First-principles data

H₃PSe₄ (space group Cm) by HSE06+D3 => computed Eg^dir 3.092 eV
Ag₄Sn₃Se₈ (space group R3̄m), ε_biax = -2.4% in the (112̄0) plane by HSE06 => computed bandgap energy 0.00 eV
TlRhSe₂ (space group R3̄m) by PET-OMat-S (machine-learned potential) => formation energy -0.39 eV/atom
NaZn₂AlSe₄ (space group Ama2) by PBEsol (remark: doubtful) => hole effective mass (harmonic mean over directions) 0.675 m0
Zr₃TeS₅ (space group P31m) by r2SCAN+D3(BJ) => volume 24.7 A^3/atom
CaPt4In2Sn (space group R-3m) by HSE03 => DOS near EF (about ±0.2 eV) 0.313 states/eV per atom
anti-ThCr2Si2-type La₂BiO₂ by LDA => computed bandgap energy 0.00 eV
MoRuIrO₆ (space group P3m1) by PBEsol+DMFT => largest local d moment surviving at long times in the paramagnet 1.825 μB, largest instantaneous d-electron local moment 2.166 μB
Ti2Mo2Ru (space group I4/mmm) by MACE-MPA-0 (machine-learned potential) => volume 15.5 A^3/atom
In₃P₂As (space group I4̄m2) by MACE-MPA-0 (machine-learned potential) => volume 27.6 A^3/atom
VFe₂Ge (space group I4/mmm) by PET-OMat-S (machine-learned potential) => compression modulus 230 GPa
In2Al4N3Sb3 (space group Cm) by r2SCAN => volume 21.2 A^3/atom
RbH2I (space group Pmmn) by SCAN+rVV10 (remark: doubtful: it relaxed to a cell whose proportions differ from the given one's by over 8%) => electron band mass 1.02 m0
P₁₃C₂ (space group R3̄m) by r2SCAN => formation energy 0.81 eV/atom
Cu₈Ti₃ (space group C2/m) by r2SCAN => mean bond length between the Ti site and its 12 nearest neighbours 2.635 Å
BaSrRhSi (space group R3m) by r2SCAN-L (remark: doubtful: it includes the strain energy of another functional's geometry) => formation energy -0.53 eV/atom
CrHfF₆ (space group R3̄) by PBEsol => magnetic moment per atom 0.50 Bohr magnetons per atom
MnPd7 (space group R-3m) by LDA => magnetic moment per atom 0.00 Bohr magnetons per atom
AgAuNiSn (space group P3m1), P = 10 GPa by AM05 => volume 15.7 A^3/atom
CuInBr4 (space group C2/m), +2.4% biaxial strain in the (100) plane by r2SCAN+D3(BJ) => cell parameter a 12.46 Å, lattice parameter b 3.972 Å, lattice parameter c 6.796 Å, density 5.002 g/cm³, mean nearest-neighbor separation 2.675 Å, minimum distance from Cu to its nearest neighbors 2.696 Å
C₈H₃₂B₆CrO₂ (space group P2₁/c), P = 6 GPa by r2SCAN+rVV10 (remark: not the ground state) => softest optical mode frequency at q = 0 (negative if unstable) 20.14 1/cm
Cs2SiH6 (space group Fm-3m), +1% uniaxial strain along [001] by r2SCAN => electron band mass 0.44 m0
Hf6NiPt (space group Pm-3), on the lattice of Nb6NiPt by r2SCAN => computed bandgap energy 0.00 eV
MgHg₂ZnTe₄ (space group P4̄m2), +1% strain along the [001] axis, no transverse cell relaxation by HSE06 => mean nearest-neighbor separation 2.773 Å, minimum distance from Hg to its nearest neighbors 2.840 Å, maximum distance from Hg to its first-shell neighbors 2.842 Å